Computed values

cubic Rh₇Lu₄Ge₆ in #229 (r²SCAN geometry) was studied in r2SCAN + SOC + Boltzmann transport with a constant mean free path (remark: the same calculation in r2SCAN missed its lab check; the mean Hall coefficient's sign depends on the scattering that is assumed), where its low-field Hall coefficient R0 at T = 295 K equals 3.53 ×10⁻¹⁰ m³/C.

Within PBEsol on rescaled r2SCAN geometries, interstitial N paired with Al substituting for Mo in cubic molybdenum (Mo) in #229 (108-atom host supercell) (remark: not checked against measurements; the interaction reaches far, so further shells and periodic images may matter; only an order of magnitude, with no vibrational entropy) is found to have a log₁₀ K_pair at 100 °C (dilute-limit equilibrium ratio of pair concentration to the product of isolated-solute concentrations, all per host atom) of 9.0 and a log₁₀ K_pair at 400 °C (dilute-limit equilibrium ratio of pair concentration to the product of isolated-solute concentrations, all per host atom) of 5.1.

An In atom (bonded to 4 O; 3.58 Å from the defect) at an O vacancy (charge 0; the missing O was bonded to 2 In and 2 Zn; nearest metals In at 1.4 Å, Zn at 2.0 Å, Zn at 2.0 Å, Zn at 3.3 Å and Ga at 3.3 Å) in InGaZnO₄ quenched into the amorphous state at 270 K ps⁻¹ was studied in r²SCAN (remark: not checked against measurements; a learned potential made the glass; the structure isn't a minimum in HSE06; includes a lasting rearrangement of the glass; with the core hole its sign may differ), where its In 1s XPS binding energy shift (initial-state approximation) referenced to the mean of all In sites in the defect-free film equals 0.03 eV and its initial-state contribution to the In 1s binding energy shift, referenced to the same atom with no defect present equals -0.10 eV.

Within LAK on r2SCAN geometries, an O atom (bonded to 1 In, 1 Ga and 2 Zn; 3.58 Å from the defect) at interstitial H (charge -1; as H on metal; nearest metals In at 1.7 Å, Ga at 1.9 Å, Zn at 2.9 Å, Ga at 3.0 Å and Ga at 3.2 Å) in amorphous In-Ga-Zn oxide (In:Ga:Zn = 3:1:2) (remark: such values missed their lab check; a learned potential made the glass; usually not the lowest form at this charge) is found to have a ¹⁷O quadrupole coupling constant (C_Q) of -2.93 MHz.

interstitial N₂ in a-InGaZnO with In:Ga:Zn = 2:2:1 (at a void-edge site hosting molecular N₂ at q = 0, neither N coordinated to a metal, EF = EC, N₂ gas reference) was studied in r²SCAN (remark: a learned potential made the glass; not checked against measurements; without dispersion; one site in one model), where its E_form, charge state 0 equals 1.00 eV.

Within r2SCAN with HSE06 band edges, the Co_Al defect in aluminum nitride (AlN) (at the chemical-potential limit giving the lowest formation energy, Δμ(Co) = 0 eV, Δμ(Al) = -2.23 eV (elemental references)) (remark: an unsure finite-size correction; not checked against measurements) is found to have a ΔEf(q = -3) with the Fermi energy at the VBM of 16.90 eV.

the gas-phase reaction AlMe2(OiPr) → AlHMe2 + Me2CO was studied in transition-state theory on ωB97M-V//PBE0-D3(BJ) (remark: not checked against measurements; the saddle lies below the separated products), where its log10 k∞ (s⁻¹) at 200 °C equals -2.1, its log10 k∞ (s⁻¹) at 300 °C equals 0.6 and its log10 k∞ (s⁻¹) at 400 °C equals 2.5.

the gas-phase reaction SnMe3(NMe2) → SnHMe3 + MeN=CH2 was studied in r2SCAN-D4//PBE0-D3(BJ) (remark: not checked against measurements), where its heat of reaction at 298 K (ΔH, negative if exothermic) equals 93.2 kJ mol⁻¹.

Within transition-state theory on r2SCAN+rVV10, the reaction Hf(OtBu)4 → C16H35HfO4* + H* (by C-H scission; Hf(OtBu)4 = tetrakis(tert-butoxo)hafnium) at a full inhibitor layer of acetylacetone (enol) (bound by Hacac → C5H7O2* + ½ H2; 2.7 per nm²), less one molecule per cell, on bare Cu(111) surface (at a gas pressure of 10 Pa, in a 1.48 nm² simulation cell) (remark: not checked against measurements; the inhibitors move aside, over an unknown barrier; with estimated vibrations) is found to have a log10 of the frequency factor for reaction of the adsorbed molecule in s⁻¹ at 250 °C of 11.6 and a base-10 logarithm of the unimolecular rate constant from the adsorbed state in s⁻¹ at 250 °C of -0.5.

Within PBEsol at r2SCAN's lattice, the Hᵢ–In_Ga center in gallium nitride (GaN) (charge state +1, Cs symmetry) is found to have a hydrogen–nitrogen bond distance in the defect center of 1.047 Å and a d(H···N) from the defect H to the closest acceptor it faces of 2.207 Å.

the surface reaction WBr₂(ads) + H(ads) → WBr(ads) + HBr(ads) on W(110) was studied in harmonic transition-state theory on r2SCAN+rVV10//rev-vdW-DF2 (remark: the same calculation in rev-vdW-DF2 missed its lab check on barriers; probably too high; only an estimate, as no saddle converged), where its lg(kf/s⁻¹) at 200 °C, site-normalised, unit coverages equals -20.3, its lg(kf/s⁻¹) at 300 °C, site-normalised, unit coverages equals -14.1, its lg(kf/s⁻¹) at 400 °C, site-normalised, unit coverages equals -9.7 and its log10 of the site-normalized backward rate constant in s⁻¹ at unit coverages, 300 °C equals 8.2.

The reaction [C2H3O2]* + HfCl4 → Cl* + [C2H3O2]HfCl3* at a full inhibitor layer of acetic acid (bound by AcOH + OH* → C2H3O2* + H2O; 4.1 per nm²), less one molecule per cell, on amorphous TiO₂ film surface with an areal OH density of 4.1/nm² (at a gas pressure of 10 Pa, in a 1.46 nm² simulation cell) was studied in transition-state theory on rev-vdW-DF2//r2SCAN+rVV10 (remark: not checked against measurements; one patch of a glass that a learned potential made; with estimated vibrations), where its base-10 logarithm of the unimolecular rate constant from the adsorbed state in s⁻¹ at 250 °C equals 4.6.

Within harmonic transition-state theory on rev-vdW-DF2, the reaction Si(CH3)3(N(C(CH3)(NCH(CH3)2))(CH(CH3)2))* → iPr-amd* + Si(CH3)3* on Co(0001) (iPr-amd: N,N'-diisopropylacetamidinate) (remark: this method missed its lab check on barriers) is found to have a log10 k_fwd (s⁻¹) at 200 °C of -3.9, a log10 k_fwd (s⁻¹) at 300 °C of -1.4, a log10 k_fwd (s⁻¹) at 400 °C of 0.4, a log10 of the site-normalized backward rate constant in s⁻¹ at unit coverages, 300 °C of -11.3 and a base-10 logarithm of the reactive sticking coefficient at 300 °C of -11.5.

the gas-phase reaction [In(SiH3)3]2 → 2 In(SiH3)3 was studied in a collision-limit estimate on PBE0-D3(BJ) (remark: not checked against measurements), where its upper bound on log10(k∞/s⁻¹) at 200 °C equals 10.0, its upper bound on log10(k∞/s⁻¹) at 300 °C equals 11.5 and its upper bound on log10(k∞/s⁻¹) at 400 °C equals 12.6.

Within r²SCAN, the Cuᵢ defect in monoclinic tungsten trioxide (WO₃) in #14 is found to have a Q_Bader(Cu), q = +3 of 1.34 e, a Q_Bader(Cu), q = +2 of 1.24 e and a Q_Bader(Cu), q = +1 of 0.90 e.

Within r²SCAN, layered hexagonal (held flat) AlN with Ca on 4.17% of the cation sites and Hf on 4.17% of the cation sites (stress-free, one quasi-random Al44Ca2Hf2N48 cell) (remark: not checked against measurements) is found to have an energy relative to the wurtzite phase of 207.5 meV per formula unit.

Within optB88-vdW//rev-vdW-DF2, the decomposition of adsorbed C₂H₂ to adsorbed CHC and adsorbed H on aluminum-terminated θ-CuAl₂(001) with 13.7 preadsorbed oxygen atoms per square nanometer (periodic surface cell of 1.46 square nanometres) (remark: not checked against measurements; the surface itself rearranges; the layer rearranges into a lower form than its reference; an adsorbed state may be short-lived; the layer has a lower arrangement that the search missed; may include a further rebuilding of the surface) is found to have a ΔE_rxn (species adsorbed separately) of -0.31 eV.

Within r²SCAN, Sb on Ga's site in zinc-blende GaAs in F-43m is found to have an unpaired electron number in the q = +2 state of 0.0, an unpaired electron number in the q = +1 state of 1, an unpaired electron number in the q = 0 state of 0.0 and a Sb site-projected magnetic moment inside the PAW augmentation sphere, defect charge +1 of 0.10 Bohr magnetons.

Within HISS, the Cl dopant at the O site of amorphous In-Zn-O with cation ratio In:Zn = 1:1 (site-averaged) (remark: a learned potential made the glass; not checked against measurements; the sites that gave a value needn't be typical) is found to have a reaction energy for filling the oxygen vacancy with ½Cl₂ (charge state 0 → +1, Fermi level at the CBM, negative if favorable) of -2.26 eV and a reaction energy for filling the oxygen vacancy with ½Cl₂ (charge state +2 → +1, Fermi level at the CBM, negative if favorable) of -2.43 eV.

yttrium interstitial in amorphous InGaZnO₄ (charge state +3, averaged over cells) was studied in DD-PBE0 on r2SCAN geometries (remark: not checked against measurements; a learned potential made the glass), where its Em (10 Å, from lowest-energy site) equals 3.49 eV.

Within rev-vdW-DF2//r2SCAN+rVV10, the reaction Al* + 3 F* + 2 SiI4(g) → Al vacancy + AlFI2(g) + 2 SiFI3(g) at a top Al atom (originally bonded to 4 F and 2 O) on glassy AlOF (rebuilt surface, 1.39 nm² simulation cell) (remark: r2SCAN+rVV10 missed its lab check on which materials etch; one site of one small amorphous model) is found to have an overall reaction energy, normalised to the number of atoms removed of 4.36 eV.

Within rev-vdW-DF2, the reaction C2* → 2 C* on Si-terminated C54-TiSi2(111) is found to have a C–C distance at the transition state (breaking bond) of 2.11 Å, an abs(ν_imag) at the TS, rigid slab of 272 cm-1, a net atomic Bader charges summed over the adsorbate in the transition state of -3.96 e and a change in forward activation energy on including zero-point energy of -0.03 eV.

Within ωB97M-V//ωB97X-D3(BJ), the reaction GaH(OH)₂(g) + e⁻ → Ga(OH)₂(g) + H⁻(g) (remark: not checked against measurements) is found to have a 0 K thermochemical limit for the reaction of 2.61 eV.

The close-packed ledge of type A, with a fourfold microfacet, on (111)-oriented surfaces of cubic silver (Ag) in #225 (average over 9-fold coordinated Ag atoms (neighbors within 3.44 Å) on the stepped (557) surface with 14.1 Å wide terraces and unreconstructed single-layer steps) was studied in GGA-PBEsol, where its z − z_bulk (z along the outward normal of the vicinal surface) equals -0.02 Å, its mean signed deviation of bond lengths from their bulk values equals -0.5 % and its centroid of the occupied d-projected DOS with respect to EF equals -4.14 eV.

Within HSE, interstitial hydrogen near the Si₄O₅N₂/Si(001) heterointerface (5.5 Å into the Si from interface 1, bonded to 2 Si at charge +1, bonded to 1 Si at charge -1, Fermi level at the VBM of Si, against H2 molecules) (remark: one site in one model; its depth differs with its charge; not checked against measurements) is found to have an E_form(q = -1) of 2.37 eV.

the gas-phase dissociative electron attachment e⁻ + CF3CHFCHF2 → CHF2CFCF3⁻ + H (parent molecule: 1,1,1,2,3,3-hexafluoropropane) was studied in PBE0-D3(BJ)//ωB97X-D3(BJ) (remark: not checked against measurements), where its 0 K thermochemical limit for the reaction equals 1.95 eV.

The Zn_Si defect in alpha-silicon nitride (at the 6c position, 4 × N at ⟨d⟩ = 1.73 Å) was studied in DD-RSH-CAM, where its photoluminescence linewidth at 300 K for recombination of a conduction-band electron with the defect in charge state -1 equals 0.72 eV.

Off-center O on Al's site in Re2Al in I4/mmm was studied in RPBE + defect scattering theory (remark: not checked against measurements), where its orientationally averaged specific residual resistivity (dilute limit) equals 25.4 μΩ cm per at.%.

Mg-Ti co-doped wurtzite Al₀.₆₇Sc₀.₃₃N with 2.08% Mg and 2.08% Ti on the cation sites (zero external stress, random alloy modelled by one Al₃₀Sc₁₆TiMgN₄₈ SQS, no domain walls) was studied in r2SCAN+rVV10, where its clamped-ion e33 equals -0.52 C m⁻², its internal-strain term of e33 equals 3.16 C m⁻² and its unrelaxed-ion elastic constant C33 equals 356 GPa.

Li_i at a (110) anti-phase boundary (APB) in cubic indium phosphide (InP) in #216 (laterally displaced from the ideal structure, net charge +1 e (e > 0)) was studied in r²SCAN (remark: not checked against measurements; the reference site may not be converged), where its ΔE_seg, most favourable site in the fault, negative values favouring segregation equals 0.262 eV and its minimum segregation energy among sites near the fault, negative if attractive equals 0.000 eV.

the nitrogen-on-oxygen substitutional defect in amorphous indium-gallium-zinc oxide (In:Ga:Zn molar ratio of 2:1:3) (charge -1, as a nitride ion, with N bonded to Zn at 1.93 Å, Zn at 2.00 Å, In at 2.13 Å, In at 2.16 Å) was studied in r²SCAN (remark: a learned potential made the glass), where its highest defect-mode frequency in the harmonic, fixed-host approximation equals 646 cm-1 and its Bader charge on that N atom equals -1.53 e.

Within r2SCAN+rVV10, polar orthorhombic (Pca21) HfO2 with N on 1.56% of the anion sites and F on 1.56% of the anion sites (stress-free, Hf32O62NF cell) is found to have a mean strain-clamped static permittivity, electronic plus ionic of 20.8, an εa at fixed strain (static, long axis) of 18.7, a static relative permittivity εr along the b axis at constant strain of 22.3 and a polar-axis (c) static dielectric constant, strain-clamped of 21.4.